Computed values

| Formula | Functional | Remark | Result | lab value |
|---|---|---|---|---|
| NiSi₂/AlGaN₂(0001̄) Schottky contact | r2SCAN with HSE06 band edges | this method failed its lab check | electron injection barrier 1.03 eV; hole injection barrier 3.15 eV | - |
| Pnma Bi₂S₃(100)/F4̄3m AlAs(110) stack | r2SCAN+rVV10 with HSE06 band edges | - | valence band step from AlAs to Bi₂S₃ -1.17 eV | - |
| F-43m CdSe(110) on P41212 SiO2(100) | r2SCAN+rVV10 | - | shortest nearest-neighbor distance across the interface 2.12 Å | - |
| interface between Ag(111) and WC-terminated W₂C(110) | r2SCAN+rVV10 | - | W_sep 2.37 J/m^2; interfacial work of adhesion (bounded above by 2γ of the metal) 2.37 J/m^2; θc 24 deg; interfacial distance 1.86 Å | - |
| Hf3Si2 on InAlP2(110) | r²SCAN | - | interface energy 0.74 J/m^2 | - |
| P63/mmc Ti2GaC(0001) on R-3m SmSI(0001) | r2SCAN+rVV10 | this method failed a lab check: work of separation | W_sep 0.90 J/m^2 | - |
| Nb₃Sn/Ga₂AsP(001) Schottky contact | r²SCAN | - | interface energy 0.62 J/m^2 | - |
| a-ZrO₂ with a crystalline Nb₃TaN₄ overlayer, with 2 interfacial O atoms per nm² | r2SCAN with HSE06 band edges | a learned potential made the glass; doubtful | hole injection barrier 3.666 eV | - |
| I4̄2d AgInSe₂(103)/Cmcm CaSO₄(001) stack | r2SCAN+rVV10 with HSE06 band edges | - | valence band step from CaSO₄ to AgInSe₂ 2.74 eV; conduction band step from CaSO₄ to AgInSe₂ -4.59 eV | - |
| Ta₂Ni/AlN(0001̄) Schottky contact | r²SCAN | - | interface energy 2.65 J/m^2 | - |
| Hf₂Si/Ga₂AsSb(001) Schottky contact | r2SCAN with HSE06 band edges | this method failed its lab check | electron injection barrier 0.02 eV; hole injection barrier 0.39 eV | - |
| Er3Si5 on Si(001), with segregated S | r2SCAN with HSE06 band edges | this method failed its lab check; 4f levels left out | electron injection barrier 0.24 eV; hole injection barrier 0.88 eV | - |
| I41/amd HfSiO4(101) on P42/mnm IrO2(100) | r2SCAN+rVV10 | an idealized interface; this method failed its lab check | static (relaxed-ion) inverse interfacial capacitance 1.8 m²/F; EOT increase with ions allowed to relax 0.6 Å | - |
| F4̄3m GaAs(110)/P6₃/m Si₃N₄(101̄0) stack | r2SCAN+rVV10 with HSE06 band edges | - | valence band step from Si₃N₄ to GaAs 1.04 eV; conduction band step from Si₃N₄ to GaAs -3.45 eV | - |
| Pm3̄m ThTe(110) deposited on F4̄3m GaSb(110) | r2SCAN+rVV10 | this method failed a lab check: work of separation | W_sep 1.24 J/m^2 | - |
| a-Si₀.₇Y₀.₃O₁.₃₅N₀.₃₄–GaN interface | r2SCAN with hybrid band edges | a learned potential made the glass; this method failed a lab check: barrier for electrons | electron barrier height 2.596 eV | - |
| P3̄1m Ta₂N(101̄0) deposited on F4̄3m SiC(110) | r2SCAN+rVV10 | this method failed a lab check: work of separation | W_sep 3.64 J/m^2 | - |
| PtPb₄/diamond(100) Schottky contact | r2SCAN with HSE06 band edges | this method failed its lab check | electron injection barrier 4.40 eV; hole injection barrier 0.90 eV | - |
| Zr5Si3 on Si(001), with segregated Ga | r²SCAN | - | interface energy 0.85 J/m^2 | - |
| crystalline WZrC2 on amorphous HfO2 with 4.5 O/nm² between them | r2SCAN with HSE06 band edges | a learned potential made the glass; doubtful | hole injection barrier 4.048 eV | - |
| a-HfO₂ with a largely disordered CuTi overlayer | r²SCAN | a learned potential made the glass; this method failed its lab check | effective metal work function 3.896 eV | - |
| interface between Re(0001) and Sc₂O₃(110) | r2SCAN+rVV10 | this method failed a lab check: a work of adhesion's change between two substrates | W_sep 1.53 J/m^2; interfacial work of adhesion (bounded above by 2γ of the metal) 1.53 J/m^2; θc 121 deg | - |
| F4̄3m GaAs(110)/P4̄m2 InGaP₂(100) [zincblende (110)] stack | r2SCAN+rVV10 with HSE06 band edges | not checked against measurements | valence band step from InGaP₂ to GaAs 0.41 eV; conduction band step from InGaP₂ to GaAs -0.07 eV | the interface of GaAs with Ga0.5In0.5P: conduction band offset = 80 meV, or 0.08 eV (Ga0.5In0.5P's edge is the higher, composition x about 0.5, photoluminescence); the interface of GaAs with In0.5Ga0.5P: valence band offset = 0.29 eV (GaAs's edge is the higher) |
| I-42d MgSiAs2(001) on I-42d ZnSnAs2(100) | r2SCAN+rVV10 with HSE06 band edges | not checked against measurements | valence band step from ZnSnAs₂ to MgSiAs₂ -0.48 eV; conduction band step from ZnSnAs₂ to MgSiAs₂ 0.64 eV | - |